Computed values

Within GGA-PBEsol, a Mn atom occupying a Cu lattice site (MnCu) in Mg6LaCu2 [P4/mmm] (25% Mn) is found to have a net spin magnetic moment per cell of 3.265 μB and a largest atomic spin magnetic moment of 3.406 μB.
Within HLE17, a Mg atom occupying an In lattice site (MgIn) in cubic spinel CdIn2O4 (25% Mg) is found to have a net spin magnetic moment per cell of 1 μB and a largest atomic spin magnetic moment of 0.135 μB.
Within r2SCAN meta-GGA, a neutral Fe antisite on the Li site (FeLi) in LiLa2FeO6 [R-3] (40-atom cell) (remark: not the ground state) is found to have a net spin magnetic moment per cell of 17 μB and a largest atomic spin magnetic moment of 3.033 μB.
A neutral Ga vacancy in In3GaP4 [Pmm2] (32-atom cell) was studied in GGA-PBEsol (remark: doubtful: the moment doesn't fit the electron count, so bands are partly filled on this k-mesh), where its net spin magnetic moment per cell equals 0.831 μB and its largest atomic spin magnetic moment equals 0.075 μB.
Within DFT-LDA, a Te atom occupying a Br lattice site (TeBr) in NaBrF2 [P63/mmc] (1 in 8) (remark: doubtful: the moment doesn't fit the electron count, so bands are partly filled on this k-mesh) is found to have a net spin magnetic moment per cell of 0.656 μB and a largest atomic spin magnetic moment of 0.447 μB.
Within r2SCAN+rVV10, a Fe atom occupying a Sn lattice site (FeSn) (site 2 of 4) in HfSn4S2Se8 [P3m1] (1 in 12) is found to have a net spin magnetic moment per cell of 2 μB and a largest atomic spin magnetic moment of 2.355 μB.
Within r2SCAN+D3(BJ)-ATM, a Te atom occupying a Cl lattice site (TeCl) (1-fold site) in K4Ru2OCl10 [I4/mmm] (1 in 20) is found to have a net spin magnetic moment per cell of 1 μB and a largest atomic spin magnetic moment of 0.918 μB.
Within GGA-PBEsol, an Ag atom occupying a Ti lattice site (AgTi) in ramsdellite TiO2 [Pnma] (1 in 8) is found to have a net spin magnetic moment per cell of 0.994 μB and a largest atomic spin magnetic moment of 0.295 μB.
A neutral Cd vacancy (VCd) in defect chalcopyrite CdAl2S4 [I-4] (35-atom cell) was studied in r2SCAN meta-GGA, where its net spin magnetic moment per cell equals 2 μB and its largest atomic spin magnetic moment equals 0.258 μB.
Within LAK, a S atom occupying a Cl lattice site (S(Cl)) (site 3 of 3) in a sheet of VNICl3 (16.7% S) (remark: doubtful) is found to have a net spin magnetic moment per cell of 0.500 μB and a largest atomic spin magnetic moment of 0.118 μB.
Within DD-RSH-CAM, Ru substituting for Bi in skippenite (Bi2Se2Te) [R-3m] (1 in 14) is found to have a net spin magnetic moment per cell of 1 μB.
Within TASK, Sn substituting for Ga in AuGaS2 [Cc] (1 in 8) is found to have a net spin magnetic moment per cell of 0.989 μB and a largest atomic spin magnetic moment of 0.204 μB.